DFT results

- AlH2/Cu(111) adsorption system: rev-vdW-DF2 (remark: some starts fell apart, so it may be short-lived) shortest interfacial Al–Cu bond, adsorbate Al to surface Cu 2.42 Å, shortest interfacial H–Cu bond, adsorbate H to surface Cu 1.62 Å, longest Al-H bond length in the adsorbate 1.80 Å
- Al(iPr-amd) adsorbed on Al-terminated θ-CuAl2(001), iPr-amd: N,N'-diisopropylacetamidinate: rev-vdW-DF2 shortest interfacial Al–Cu bond, adsorbate Al to surface Cu 2.57 Å, minimum Al(ads)-Al(surf) bond distance 2.68 Å, shortest interfacial C–Al bond, adsorbate C to surface Al 2.22 Å, shortest interfacial N–Al bond, adsorbate N to surface Al 1.92 Å, maximum C-C bond length within the adsorbate 1.53 Å, longest Al-N bond length in the adsorbate 2.06 Å